DFT results

When the Zn(In)–N(O) complex in bixbyite In2O3 (+2 charge state, total spin 1, In site with 6 bonds to O averaging 2.19 Å, approximate point group C1) is calculated with HSE06, the net spin on all the In atoms is 0.05 electrons, the net spin on all the N atoms is 1.22 electrons, the net spin on all the O atoms is 0.71 electrons and the net spin on all the Zn atoms is 0.03 electrons.